First-principles data

formula & symmetry & case & theory & remark & result \\
\hline
potassium metaborate (KBO₂) & I4̄2d & - & r²SCAN & - & theoretical band gap 7.32 eV \\
AuLiI₂ & C2/m & - & HSE & - & theoretical band gap 3.08 eV \\
Bi₃Mn₄Sb & P6̄m2 & - & r2SCAN with spin-orbit coupling, self-consistent & - & self-consistent anisotropy constant K in r2SCAN 2.38 MJ/m³; self-consistent anisotropy energy per magnetic atom in r2SCAN 0.705 meV \\
NiZr₂As & Pmmn & - & r²SCAN & - & energy of formation -0.93 eV per atom \\
HfNi & Fd-3m & - & r²SCAN & - & density 13.20 g/cm³; cohesive energy 5.59 eV/atom \\
IrNbGe & Pnma & - & GGA-PBE & - & bulk modulus 224 GPa \\
PbKF₃ & R3c & - & r²SCAN & - & net moment 0.00 μB per atom \\
ZrNpC₂ & P4/nmm & - & r²SCAN & - & shear modulus 93 GPa; Young's modulus 234 GPa \\
RuMgGe & Pnma & no spin & r²SCAN & - & energy of formation -0.33 eV per atom \\
titanous chloride (TiCl₃) & Pm3̄m & - & rev-vdW-DF2 & the magnetic order is undecided & net moment 0.25 μB per atom \\
SrY2Si6 & I41/amd & - & r²SCAN & - & volume 20.4 Å³ per atom \\
Cr₂CaSr₂O₅ & Immm & - & r²SCAN & - & density 4.85 g/cm³; cohesive energy 5.32 eV/atom \\